First-principles data

Formula, Functional, Remark, Result
single O adatom on 4% biaxially tensile-strained freestanding monolayer 2H-WSe₂, HSE06 hybrid DFT, "the same atoms are lower as another defect; such sites, shapes and spins missed their lab check", "height of the O atom above the sheet's outer atomic plane (charge 0) 1.50 Å; Bader charge of the O atom (charge 0) -1.00 e; net spin moment (charge -1) 1 μB; distance from the O atom to its nearest neighbour, Se (charge -1) 1.75 Å; height of the O atom above the sheet's outer atomic plane (charge -1) 0.13 Å; Bader charge of the O atom (charge -1) -1.12 e"
an adatom of O on free-standing monolayer arsenene (buckled honeycomb), HSE06 hybrid DFT, "such sites, shapes and spins missed their lab check", height of the O atom above the sheet's outer atomic plane (charge -2) 1.26 Å; Bader charge of the O atom (charge -2) -1.22 e